Relaxed structures from a DFT study of the aqueous cleavage of the Si-Si bond of Si(SiH3)(OH)2-SiH3 (a cluster model of silicon) by F⁻; 1 further explicit water

They can include metastable forms and fragments. Learned potentials proposed many of the starting structures.

The reactants' complex (1 F, 10 H, 3 O and 3 Si atoms, charge -1, singlet), relaxed in B3LYP-D4 in a continuum of water:
17
pbc="F F F"
O 1.096 1.345 0.294
Si 0.421 -0.148 0.462
O -1.039 -0.081 1.252
Si 1.856 -1.45 1.794
Si 0.06 -1.094 -1.673
F -0.432 2.911 -0.89
O -2.542 1.682 -0.156
H 0.519 2.028 -0.213
H -1.709 0.498 0.796
H 1.29 -2.811 1.997
H 2.068 -0.829 3.131
H 3.182 -1.598 1.135
H -0.497 -2.472 -1.567
H 1.326 -1.183 -2.454
H -0.904 -0.28 -2.467
H -1.753 2.208 -0.502
H -2.942 1.274 -0.939

The products' complex (1 F, 10 H, 3 O and 3 Si atoms, charge -1, singlet), relaxed in B3LYP-D4 in a continuum of water:
17
pbc="F F F"
O 1.634 0.188 -1.368
Si 1.816 -0.747 -0.117
O 1.348 -2.336 -0.325
Si 0.871 0.099 1.861
Si -2.581 -0.293 -0.672
F 3.4 -1.002 0.261
O 0.679 2.631 -1.056
H 1.032 1.696 -1.168
H 0.482 -2.475 -0.739
H 1.46 1.415 2.233
H 1.063 -0.818 3.02
H -0.596 0.303 1.702
H -1.522 -1.327 -0.751
H -3.27 -0.39 0.638
H -3.564 -0.515 -1.762
H -1.979 1.053 -0.819
H -0.275 2.519 -0.939

An intermediate (1 F, 10 H, 3 O and 3 Si atoms, charge -1, singlet), relaxed in B3LYP-D4 in a continuum of water:
17
pbc="F F F"
O -1.072 -1.089 1.394
Si 0.057 -0.077 0.622
O 0.047 -1.089 -0.844
Si -0.639 1.831 -0.581
Si 2.335 -0.408 1.149
F -0.002 1.034 2.074
O -2.336 -1.198 -2.134
H -1.285 -0.776 2.285
H 0.322 -2.008 -0.699
H -0.769 1.677 -2.061
H -1.967 2.314 -0.094
H 0.306 2.968 -0.368
H 2.983 -1.547 0.428
H 2.563 -0.65 2.605
H 3.145 0.801 0.807
H -1.453 -1.159 -1.678
H -2.236 -0.622 -2.906

An intermediate (1 F, 10 H, 3 O and 3 Si atoms, charge -1, singlet), relaxed in B3LYP-D4 in a continuum of water:
17
pbc="F F F"
O 0.59 0.688 -0.478
Si 1.024 -0.882 -0.528
O 0.425 -1.752 0.714
Si 3.345 -1.08 -0.672
Si -2.476 1.929 -0.259
F 0.395 -1.527 -1.893
O -1.729 -0.657 1.856
H -0.367 0.961 -0.301
H -0.376 -1.396 1.196
H 3.733 -2.512 -0.758
H 3.977 -0.481 0.532
H 3.843 -0.374 -1.88
H -2.929 3.056 0.66
H -2.223 2.766 -1.506
H -3.852 1.401 -0.641
H -1.856 0.116 1.243
H -1.522 -0.255 2.715
